Simulation summary

Mg4Ag5Sn (P4/mmm), (110) surface, 4.8 Å film by MVS → DOS near EF (about ±0.2 eV) 0.347 states/eV per atom
CrIr2 (No. 63) by HSE12 → calculated energy band gap 0.00 eV
Al8P5Sb3 (Amm2), neutral P interstitial, 32-atom cell, from the pure elements by DFT-LDA (remark: doubtful: it includes the strain energy of another functional's geometry) → E_f 2.08 eV
RhCo5Al6 (P4/mmm), In substituting for Al (site 1 of 3), 1 in 24 by PET-OMat-S (machine-learned potential) → energy of substitution 2.02 eV